Calculated properties

Compound & Space group & Theory & Remark & Mean electron mass [electron masses] \\
\hline
C52H46Se4 & P-1 & r2SCAN+D3(BJ) & doubtful & 8.03 \\